Simulation summary

Compound  Case  Functional  Remark  Harmonic wavenumber (intensity-weighted mean) [cm-1]
Q³ α-cristobalite SiO2(101) surface (4.9 SiOH nm⁻²)  band of the C-H stretch of CH bonded to two C and Ir (4 modes per cell) at the reacting site after the step O-H* + Ir(MeCp)(chd) → O-Ir(chd)* + MeCpH (chd = 1,3-cyclohexadiene), 1.6 nm² cell  GGA-PBEsol  such values missed their lab check in r2SCAN+rVV10; the product may have lower forms  3073